Computed values

According to r2SCAN meta-GGA, Nb2NiAl3 in R-3m has an elastic stiffness c33 of 332.0 GPa, an elastic stiffness c44 of 117.5 GPa, a VRH Poisson's ratio of 0.215, a longitudinal wave velocity of the polycrystalline aggregate of 7.356 km s⁻¹, a S-wave velocity of the polycrystalline material of 4.434 km s⁻¹ and a Debye temperature from elastic wave velocities of 594.2 K. At the GLLB-SC level, Na3Ba3Sb2Bi in P-62m shows a direction-averaged hole mass m<sub>h</sub> (harmonic mean) of 0.303 m_e. According to HSE06 hybrid DFT, ZnIn<sub>2</sub>SnP<sub>4</sub> in Pmm2 has a mean atomic volume of 24 Å³/atom. At the revTPSS level, Ca2SiTe4 in P21/m (remark: doubtful) shows an average electron effective mass of 0.41 m_e. At the r2SCAN meta-GGA level, LaPtIn<sub>4</sub>Ga<sub>2</sub> in P4/mmm shows a mean atomic volume of 23 Å³/atom. At the vdW-DF-C09 level, NbSnAs in P4/nmm shows a mean atomic volume of 20 Å³/atom. At the SevenNet-l3i5 (machine-learned potential) level, Cd4N3 in I4/mmm (remark: without LO-TO splitting) shows a highest-frequency Γ mode without LO–TO splitting of 419 1/cm. According to PET-MAD-S 1.6 (machine-learned potential), CuGaSTe in Cc has an E<sub>form</sub> of -0.5 eV per atom. According to r2SCAN meta-GGA, MnCu<sub>2</sub>Ga in F-43m has an electronic DOS in a window of about ±0.2 eV centered on the Fermi energy of 0.317 states/eV per atom, a Fermi velocity averaged over the Fermi surface of 8.059 10⁵ m/s, a spin polarization near the Fermi level of -10.74 %, a highest spin magnetic moment among all atomic sites of 3.730 μB and a relative total energy (Fm-3m phase taken as zero) of 36.28 meV atom⁻¹. According to r2SCAN meta-GGA, Y<sub>2</sub>O<sub>2</sub>Te in I4/mmm (under biaxial strain of +2% in the (110) plane, other dimensions fixed) (remark: doubtful) has an average electron effective mass of 1.58 m_e. According to HSE06 hybrid DFT, Sc<sub>6</sub>GeTe<sub>4</sub>S in C2/m has an E<sub>form</sub> of -1.4 eV per atom. According to SevenNet-0 (machine-learned potential), Ag<sub>2</sub>TcFCl<sub>5</sub> in I4mm (remark: doubtful: it relaxed to a cell whose proportions differ from the given one's by over 8%; without LO-TO splitting) has a highest-frequency Γ mode without LO–TO splitting of 485 1/cm. According to WC, Cu3Au-type PdCu<sub>3</sub> (+1.5% strain applied along the [110] axis) (remark: doubtful: the k-mesh, or the interpolation on it, may be too coarse) has an electronic DOS in a window of about ±0.2 eV centered on the Fermi energy of 0.367 states/eV per atom and a Fermi velocity averaged over the Fermi surface of 7.033 10⁵ m/s. At the SevenNet-l3i5 (machine-learned potential) level, Co2Au2InSb in P-6m2 shows a mean atomic volume of 17 Å³/atom. At the DFT (PBEsol) level, IrRu<sub>5</sub> in Cmmm ((001) biaxial strain, ε = -2%) shows an electronic DOS in a window of about ±0.2 eV centered on the Fermi energy of 0.953 states/eV per atom, an elastic strain energy of 21.96 meV atom⁻¹ and a mean in-plane normal stress in the tension-positive convention of -12.84 GPa. At the SCAN level, TaRhPtZn in I-4m2 (remark: doubtful: it includes the strain energy of another functional's geometry) shows an E<sub>form</sub> of -0.7 eV per atom. According to r2SCAN meta-GGA, ZrTiSi in P-62m has an electronic DOS in a window of about ±0.2 eV centered on the Fermi energy of 0.580 states/eV per atom. At the r2SCAN meta-GGA level, PtCuGaZn in F-43m shows an E<sub>form</sub> of -0.4 eV per atom. At the rev-vdW-DF2 level, InSnS<sub>3</sub> in C2/m (in the unit cell of InGeS<sub>3</sub>) (remark: doubtful) shows a direction-averaged hole mass m<sub>h</sub> (harmonic mean) of 0.599 m_e. At the PET-OMAD-S (machine-learned potential) level, CsBe<sub>4</sub>As<sub>3</sub> in P4/mmm shows a mean atomic volume of 18 Å³/atom. According to vdW-DF, Sc5As4Te in Immm (remark: doubtful: it includes the strain energy of another functional's geometry) has an E<sub>form</sub> of -1.4 eV per atom. According to MACE-MPA-0 (machine-learned potential), BaNd<sub>2</sub>O<sub>4</sub> in Cmcm has a Hill shear modulus of 40.77 GPa, a Hill-averaged Young's modulus of 107.0 GPa, a VRH Poisson's ratio of 0.313, a longitudinal wave velocity of the polycrystalline aggregate of 4.810 km s⁻¹, a S-wave velocity of the polycrystalline material of 2.511 km s⁻¹ and a Debye temperature from elastic wave velocities of 319.3 K. At the HSE06 hybrid DFT level, CsKTeSe in P3m1 shows an average electron effective mass of 0.36 m_e. At the DFT (PBEsol) level, Ta<sub>5</sub>VCo<sub>10</sub> in Immm ((001) biaxial strain, ε = +3%) shows an electronic DOS in a window of about ±0.4 eV centered on the Fermi energy of 0.990 states/eV per atom, a spin polarization near the Fermi level of 4.13 %, a highest spin magnetic moment among all atomic sites of 0.621 μB and a mean in-plane normal stress in the tension-positive convention of 9.144 GPa.